Calculated properties

r2SCAN gives Li7Ir2Pb (Cmmm) a formation energy of -0.2 eV per atom.
r²SCAN+rVV10 predicts that TaCoSi (P-62m) has a formation energy of -0.6 eV per atom.
r²SCAN+rVV10 gives Cs2PdI6 (I4/mmm) a formation energy of -0.9 eV per atom.
r2SCAN predicts that zircon-type LuVO4 (I41/amd) has a formation energy of -3.2 eV per atom.
HSE06 gives LiGeS (P-3m1) a formation energy of -0.8 eV per atom.
r2SCAN predicts that K3Sc2V3O12 (Ia-3d) has a formation energy of -2.9 eV per atom.
r²SCANh gives LiInSi2As4 (I-4) a formation energy of -0.3 eV per atom.
r2SCAN gives Mg3Pt3Ge2Sb (I-4m2) a formation energy of -0.7 eV per atom.
PBE gives ordered PtIn0.5Al0.5 (I4/mcm) a formation energy of -0.6 eV per atom.
r²SCAN+rVV10 predicts that ReGaSi (Cmcm) has a formation energy of -0.3 eV per atom.
r2SCAN predicts that Ca3In2N4 (C2/c) has a formation energy of -0.6 eV per atom.
r²SCAN+rVV10 gives Cs2TlHgBr2Cl4 (I4/mmm) a formation energy of -1.4 eV per atom.
PBEsol gives Pd4ZnAl3 (Im-3m) a formation energy of -0.8 eV per atom.
r2SCAN predicts that NaBi2H2I (P-3m1) has a formation energy of -0.1 eV per atom.
PBEsol predicts that Na4Pt3 (P4/mmm) has a formation energy of 0.2 eV per atom.
r²SCAN+rVV10 predicts that Mo2Sn9S4 (P-3m1) has a formation energy of -0.3 eV per atom.